wurtzite-type Ga$_{0.67}$Sc$_{0.33}$N(0001) capacitor with Al-terminated RuAl(001) electrodes at zero bias, 8-cation-layer monodomain film, minority cations ordered in zigzag chains, sharp interfaces, CsCl-structure RuAl electrodes strained to the film lattice; r²SCAN+rVV10 (remark: not checked against measurements); out-of-plane polarization ratio P$_{mid}$-film/P$_{bulk}$: 100 %
a-WO$_3$, reaction W-O + HBr → W-Br + H-O of one molecule with one W-O bond, at one 1.7 Å bond picked for a low transition state, with the attacked W bonded to 5 O, and the leaving O to 1 W; PBE0-D3(BJ) on r²SCAN+rVV10 geometries (remark: a learned potential made the glass; its cells are open ones, with large voids; the attacked bond doesn't fully break); computed E$_g$(Γ) at the transition state: 3.55 eV; computed Γ–Γ gap of the periodic cell in the product configuration: 3.68 eV
gaseous Si(OMe)2(OiPr), name: isopropoxodimethoxosilicon; binary-encounter-Bethe (BEB) theory on Hartree-Fock orbitals with an ωB97M-V threshold (remark: this method missed its lab check); maximum total electron-impact ionization cross section: 20.2 Å²
Si–F bond cleavage in Si(OH)$_3$-F by H$_3$PO$_4$ in aqueous solution, with 3 extra explicit water molecules and 1 M etchant, via an associative route; r²SCAN-D4/SMD//B3LYP-D4 (remark: this method missed its lab check); ΔG(separated reactants → intermediate adduct) at 25 °C: 11.8 kJ mol⁻¹
HfZrO4 (Pc), F on O's site next to W on Hf's site, polar orthorhombic phase, Hf and Zr in alternate (001) planes, charge -1, spin 1, on the O site with 2 Hf and 1 Zr at a mean 2.11 Å, about C1 symmetry, nucleus: Zr with 7 O at 2.04 to 2.28 Å, 3.39 Å from the atom with the most spin; HSE (remark: hardly checked against measurements for such a metal; the isotropic part is numerically unsure by about 3 MHz; the isotropic part lacks core polarization); ⁹¹Zr Fermi contact term A$_{iso}$: -9.56 MHz
solid Fe(C9H14P)(C5H5) (C9H14P has SMILES CC(C)(C)[PH+]=C1C=CC=C1), molecular crystal, P212121, Z = 4 (primitive cell); PBE0-D4//rev-vdW-DF2 (remark: the same calculation in rev-vdW-DF2 missed its lab check on differences between like compounds); magnitude of the static lattice energy (vibrations neglected): 95.5 kJ mol⁻¹; Δ$_{sub}$H at 298 K: 90.5 kJ mol⁻¹; D4 dispersion contribution to the static sublimation energy: 104.2 kJ mol⁻¹
Cl_O in amorphous In-Ga oxide (In:Ga = 1:1), site mean; DD-PBE0 (remark: a learned potential made the glass; not checked against measurements; a lower hop is often missed; one hop doesn't show how mobile it is); lowest single-hop migration barrier of Cl, charge +1: 1.91 eV
Pb$_2$ZrTiO$_6$ (R3m), Fe substitutional on Ti; DD-RSH-CAM (remark: a charge may not be stable; this method missed its lab check on levels); ZPL (e⁻ capture at q = 0): 3.99 eV; relaxation energy for electron capture in charge state 0: 1.25 eV; mean energy of the phonons coupled to electron capture by a center of charge 0: 41 meV; classical barrier height E$_b$ for radiationless electron capture at defect charge 0: 1.51 eV; peak emission energy E$_{em}$ for electron capture at charge 0 (if radiative): 2.75 eV; emission FWHM at room temperature for electron capture in charge state 0: 0.66 eV